Computed values

La₂Au₄Al₃Si [No. 115], substitutional Zn on the Au site (site 1 of 3), site fraction 1/16 | GGA-PBEsol | substitutional energy: 0.65 eV
MgNi₂In [No. 123], substitutional Li on the Mg site, site fraction 1/8 | HSE (remark: doubtful: it relaxed to a cell whose proportions differ from the given one's by over 8%) | substitutional energy: 0.48 eV
yttrium oxyorthogermanate (Y₂GeO₅) [No. 15], substitutional P on the Ge site, site fraction 1/4 | r²SCAN (remark: doubtful) | substitutional energy: 0.34 eV
β-As2Te3 [R-3m], Si substituting for Te (3-fold site), 1 in 21 | MACE-MPA-0 (machine-learned potential) (remark: doubtful: it includes the strain energy of another functional's geometry) | substitutional energy: 1.22 eV
Pt₄SSe₇ [No. 156], substitutional Rh on the Pt site (site 4 of 4), site fraction 1/12 | PET-OMAD-S (machine-learned potential) (remark: doubtful: it includes the strain energy of another functional's geometry) | substitutional energy: -0.33 eV
Ga4N2PAs [Amm2], Si substituting for As, 1 in 6 | MS0 (remark: doubtful: it includes the strain energy of another functional's geometry) | substitutional energy: 1.46 eV
BaAg₂SnS₂Se₂ [No. 5], substitutional I on the Se site, site fraction 1/8 | HSE (remark: doubtful: it includes the strain energy of another functional's geometry) | substitutional energy: 1.38 eV
KNa₂Cu₃P₂ [No. 166], substitutional Ag on the Cu site, site fraction 1/12 | r²SCAN+rVV10 | substitutional energy: 0.24 eV
AlB2-type TaB2 [P6/mmm], Ti substituting for Ta, 1 in 8 | LAK (remark: doubtful: it includes the strain energy of another functional's geometry) | substitutional energy: -1.61 eV
Ba₅Ge₂Bi [No. 69], substitutional Si on the Ge site, site fraction 1/8 | GGA-PBEsol | substitutional energy: 0.45 eV
Hf2FeSi2 [C2/m], As substituting for Si (next to 1 Fe, 7 Hf and 1 Si), 1 in 12 | GGA-PBEsol | substitutional energy: 0.04 eV
CaBiS₂Br [No. 12], substitutional O on the S site (4-fold site), site fraction 1/12 | SevenNet-0 (machine-learned potential) | substitutional energy: -1.17 eV